Calculated properties

Task: estimate the Boltzmann equation in PBEsol result for Zn₂NI (space group Pnma) (temperature: 300).
Answer: mean lattice thermal conductivity at 300 K by the Boltzmann equation in PBEsol 1.53 W/(m K), lattice thermal conductivity in its worst direction at 300 K by the Boltzmann equation in PBEsol 1.32 W/(m K), ratio of the best direction's lattice thermal conductivity to the worst's at 300 K by the Boltzmann equation in PBEsol 1.41, mean width of the phonons, as a share of their frequency, at 300 K by the Boltzmann equation in PBEsol 5.60 % and share of the lattice thermal conductivity that is tunnelling between modes at 300 K by the Boltzmann equation in PBEsol 18.00 %

Q: What does Boltzmann equation in PBEsol give for BaHo₂NiO₅ (space group Immm) (temperature: 300) (remark: without scattering by spins)?
A: The mean lattice thermal conductivity at 300 K by the Boltzmann equation in PBEsol is 2.95 W/(m K), the lattice thermal conductivity in its worst direction at 300 K by the Boltzmann equation in PBEsol is 2.30 W/(m K) and the ratio of the best direction's lattice thermal conductivity to the worst's at 300 K by the Boltzmann equation in PBEsol is 1.65.

Task: estimate the Boltzmann equation in PBEsol result for BiSb3Se6 (space group P21/m) (temperature: 300).
Answer: mean lattice thermal conductivity at 300 K by the Boltzmann equation in PBEsol 0.58 W/(m K), lattice thermal conductivity in its worst direction at 300 K by the Boltzmann equation in PBEsol 0.26 W/(m K), ratio of the best direction's lattice thermal conductivity to the worst's at 300 K by the Boltzmann equation in PBEsol 3.58, mean width of the phonons, as a share of their frequency, at 300 K by the Boltzmann equation in PBEsol 5.32 % and share of the lattice thermal conductivity that is tunnelling between modes at 300 K by the Boltzmann equation in PBEsol 37.85 %

Task: estimate the Boltzmann equation in PBEsol result for Cd2Zn2Te3Se (space group C2) (temperature: 300).
Answer: mean lattice thermal conductivity at 300 K by the Boltzmann equation in PBEsol 4.77 W/(m K), lattice thermal conductivity in its worst direction at 300 K by the Boltzmann equation in PBEsol 4.61 W/(m K), ratio of the best direction's lattice thermal conductivity to the worst's at 300 K by the Boltzmann equation in PBEsol 1.06, mean width of the phonons, as a share of their frequency, at 300 K by the Boltzmann equation in PBEsol 1.63 % and share of the lattice thermal conductivity that is tunnelling between modes at 300 K by the Boltzmann equation in PBEsol 1.70 %

Task: estimate the Boltzmann equation in PBEsol result for BaTeS₃ (space group Pnma) (temperature: 300).
Answer: mean lattice thermal conductivity at 300 K by the Boltzmann equation in PBEsol 0.62 W/(m K), lattice thermal conductivity in its worst direction at 300 K by the Boltzmann equation in PBEsol 0.55 W/(m K), ratio of the best direction's lattice thermal conductivity to the worst's at 300 K by the Boltzmann equation in PBEsol 1.37, mean width of the phonons, as a share of their frequency, at 300 K by the Boltzmann equation in PBEsol 7.98 % and share of the lattice thermal conductivity that is tunnelling between modes at 300 K by the Boltzmann equation in PBEsol 28.40 %

Q: What does Boltzmann equation in PBEsol give for Ga₂MoO₆ (space group P4₂/mnm) (temperature: 300)?
A: The mean lattice thermal conductivity at 300 K by the Boltzmann equation in PBEsol is 4.49 W/(m K), the lattice thermal conductivity in its worst direction at 300 K by the Boltzmann equation in PBEsol is 3.97 W/(m K), the ratio of the best direction's lattice thermal conductivity to the worst's at 300 K by the Boltzmann equation in PBEsol is 1.20, the mean width of the phonons, as a share of their frequency, at 300 K by the Boltzmann equation in PBEsol is 6.12 % and the share of the lattice thermal conductivity that is tunnelling between modes at 300 K by the Boltzmann equation in PBEsol is 20.90 %.

Q: What does Boltzmann equation in PBEsol give for gamma-In₂Se₃ (temperature: 300)?
A: The mean lattice thermal conductivity at 300 K by the Boltzmann equation in PBEsol is 1.09 W/(m K), the lattice thermal conductivity in its worst direction at 300 K by the Boltzmann equation in PBEsol is 1.09 W/(m K), the ratio of the best direction's lattice thermal conductivity to the worst's at 300 K by the Boltzmann equation in PBEsol is 1.00, the mean width of the phonons, as a share of their frequency, at 300 K by the Boltzmann equation in PBEsol is 3.00 % and the share of the lattice thermal conductivity that is tunnelling between modes at 300 K by the Boltzmann equation in PBEsol is 13.00 %.
In experiments on In2Se3 (α), the thermal conductivity is 1.05 W/(m K) (300 K).

Q: What does Boltzmann equation in PBEsol give for chalcopyrite BeSnAs₂ (space group I4̄2d) (temperature: 300)?
A: The mean lattice thermal conductivity at 300 K by the Boltzmann equation in PBEsol is 23.01 W/(m K), the lattice thermal conductivity in its worst direction at 300 K by the Boltzmann equation in PBEsol is 20.58 W/(m K), the ratio of the best direction's lattice thermal conductivity to the worst's at 300 K by the Boltzmann equation in PBEsol is 1.18, the mean width of the phonons, as a share of their frequency, at 300 K by the Boltzmann equation in PBEsol is 0.33 % and the share of the lattice thermal conductivity that is tunnelling between modes at 300 K by the Boltzmann equation in PBEsol is 0.40 %.